Compound; Space group; Case; measured; Theory; Shear modulus [GPa]; Young's modulus [GPa]
TiF3; Pm-3m; -; -; PBE; 44; 116
CaAl2Si2-type BaCd2As2; P-3m1; -; -; r2SCAN+rVV10; 30; 77
KGdO2; No. 166; -; -; r2SCAN; 50; 126
Gd2IrTl2; No. 224; -; -; r2SCAN; 19; 51
CaAuCd; P-62m; -; -; r2SCAN; 20; 53
alpha-RbAlF4; No. 127; -; -; PBE; 27; 66
Sc3OsAl3Si2; No. 189; -; -; r2SCAN; 87; 210
Pt5P2; C2/c; -; -; PBE; 34; 95
LaIrPH; P4/nmm; -; -; r2SCAN; 75; 185
YIn; No. 63; -; -; r2SCAN; 33; 85
Cr2GaC; No. 194; -; -; r2SCAN; 94.5; 232
RbNb3O2N4; No. 2; -; -; r2SCAN+rVV10; 31.5; 82.9
HfRuSi; No. 189; -; -; r2SCAN; 115.9; 295
Sr2FeH6; No. 225; -; -; r2SCAN; 37.4; 91
GdScSi; I4/mmm; -; -; r2SCAN; 52.4; 128
Cr2Ir3; P-3m1; no spin; -; r2SCAN; 180; 459
Li2CuGe; F-43m; -; -; r2SCAN; 46; 113
CeIrGa; No. 189; -; -; r2SCAN; 41; 112
AcVO3; No. 221; -; -; r2SCAN+U; 71.6; 191
LuAuSn; No. 186; -; -; r2SCAN; 47; 119
BaNiIn2; No. 63; -; -; r2SCAN; 25; 63
Os2NbAl; Fm-3m; -; -; r2SCAN; 150; 381
ZrSiP2N6; No. 15; -; -; r2SCAN; 176.2; 427
Cr2Al; No. 139; -; -; r2SCAN; 119; 268
TiNiGe; No. 194; -; -; r2SCAN; 81; 208
TaC; No. 194; -; TaC (Fm-3m): shear modulus = 221 GPa, Young's modulus = 560 GPa; r2SCAN; 147; 384
TaO2F; No. 62; -; -; r2SCAN+rVV10; 54; 131
cobaltite (CoAsS); -; -; -; r2SCAN; 120; 282
YbCdSi; P63/mmc; -; -; r2SCAN; 37; 91
TlHgBr3; No. 62; -; -; r2SCAN+rVV10; 8; 20
La2NiSb2; P63/mmc; -; -; r2SCAN; 34; 89
HfVMo; No. 74; -; -; PBE; 52; 143